Crystal, Symmetry, Case, Theory, Remark, Result
ordered Ba0.25Sr0.75O, Pm-3m, -, hybrid DFT (HSE06), -, minimum optical phonon frequency ω_min at the Γ point (imaginary modes negative) 91.17 cm^-1
ZnHfN2, I-42d, +0.8% biaxial strain in the (001) plane, DFT (r2SCAN), -, volume 13.5 Å^3/atom
SnCoGe, F-43m, -, DFT (r2SCAN), without LO-TO splitting, highest phonon wavenumber at q = 0 (without LO–TO splitting) 205 cm^-1
MgHg2Zn3S6, P3m1, -, DFT (r2SCAN), doubtful, c-axis phonon thermal conductivity κ_ph at T = 300 K 0.999 W/m·K
Sc2S2Se, Immm, [001] axis strained uniaxially by +1%, M06, -, calculated band gap 2.93 eV
Ti2CuIn, P4/mmm, -, hybrid DFT (HSE06), -, calculated band gap 0.00 eV
CaYS2, P4/mmm, -, PET-MAD-S 1.6 (machine-learned potential), -, minimum optical phonon frequency ω_min at the Γ point (imaginary modes negative) 100.9 cm^-1
Zr2SiAsTe2, P-4m2, "biaxial ε_∥ = +1.5%, (001) plane", HSE06+D3(BJ), doubtful: it relaxed to a cell whose proportions differ from the given one's by over 8%, density of electronic states g(E) within roughly 0.2 eV on either side of the Fermi level 0.226 states/eV per atom; total energy per atom referenced to zero strain 3.260 meV per atom; half-trace of the in-plane stress tensor (compression negative) 1.485 GPa
Cd2SeTe, P3m1, -, DFT (r2SCAN), -, lattice parameter a 4.490 Å; lattice parameter c 21.98 Å; volumetric mass density 5.600 g/cm3; mean NN distance 2.723 Å
ordered Ge0.5Si0.5C, P-4m2, "biaxial ε_∥ = +3%, (001) plane", DFT-PBEsol, -, "calculated direct gap E_g,dir 1.673 eV"
Li2Al2SSe3, C2, -, DFT-PBEsol, -, ε(0) 7.4
Ga5P2AsSb2, I-4m2, -, DFT (LDA), -, volume 23.2 Å^3/atom
Nb4C3, I4/mmm, -, DFT-PBEsol, -, electrical resistivity at 300 K 43.7 μΩ-cm
Sr2BiSbO6, R-3, at 2 GPa, evGW0@r2SCAN, -, "calculated direct gap E_g,dir 4.622 eV"
strontium thioaluminate, I422, "biaxial ε_∥ = -1.6%, (110) plane", DFT-PBEsol, -, ε(0) 9.2
Hg2SnSiAs4, I-4, -, DFT-PBEsol, -, volume 25.9 Å^3/atom